Task: estimate the DFT-PBEsol result for O₂RbSc [I4̄2d].
Answer: electron band mass 0.45 m0